With G0W0 with the Bethe-Salpeter equation (from r²SCAN), we obtain for frankdicksonite (barium difluoride) an energy of the lowest-lying direct excitonic state at the G₀W₀+BSE level of 9.27 eV and a computed binding energy of the exciton associated with the optical gap of 1.29 eV.